## CoFeCl$_4$ (space group No. 74)
r2SCAN+rVV10 results
V/N: 20.7 Å3/atom